Calculations on Hg3Cd8ZrSe12 (P1) with r2SCAN+rVV10 (remark: the magnetic order is undecided) yield a magnetic moment of 0.06 μB per atom. Calculations on LaFe2Si2 (I4/mmm) with r2SCAN yield a magnetic moment of 0.00 μB per atom. Calculations on MoCr2C (Cmcm) with r2SCAN yield a magnetic moment of 0.00 μB per atom. Calculations on K6MnTe4 (P6_3mc) with r2SCAN+rVV10 yield a magnetic moment of 0.00 μB per atom. With r2SCANh, we obtain for Sc16Mo7SeO48 (Fmmm) a magnetic moment of 0.00 μB per atom. Calculations on Ne63Cl (Fm-3m) with rev-vdW-DF2 (remark: the magnetic order is undecided) yield a magnetic moment of 0.02 μB per atom. Calculations on half-Heusler LiBeSb with HSE06+D3 yield a magnetic moment of 0.00 μB per atom. With r2SCAN, we obtain for Rb2TeO3 (C2/m) a magnetic moment of 0.00 μB per atom. Calculations on V6PdGa (Pm-3) with r2SCAN yield a magnetic moment of 0.00 μB per atom. With r2SCAN, we obtain for skutterudite RhAs3 a magnetic moment of 0.00 μB per atom. With r2SCAN, we obtain for Pd4CuGaP (P4/mmm) a magnetic moment of 0.00 μB per atom. With r2SCAN, we obtain for ZrTiIr (I4mm) a magnetic moment of 0.00 μB per atom. Calculations on Pr2UN3 (C2/m) with r2SCAN+rVV10 (remark: 4f moments left out) yield a magnetic moment of 0.00 μB per atom. Calculations on Bi4Te3S3 (R3m) with r2SCAN+D4 yield a magnetic moment of 0.00 μB per atom. With r2SCAN, we obtain for MgRu2P (Fm-3m) a magnetic moment of 0.00 μB per atom. Calculations on Cd4ZnSe5 (I-4) with r2SCAN yield a magnetic moment of 0.00 μB per atom.